TiMn2S6 [C2/m], at a pressure of 1 GPa by r2SCAN+rVV10 → highest spin moment of any atom 3.098 μB